We ran revPBE on CrFeCoSi (F-43m) (remark: doubtful) and found that its DOS within ~0.2 eV of EF is 0.771 states/eV per atom, its mean Fermi speed is 1.719 10⁵ m/s, its electron spin polarization in an energy window around EF is 46.33 % and its largest local spin magnetic moment μ_spin is 2.396 μ_B.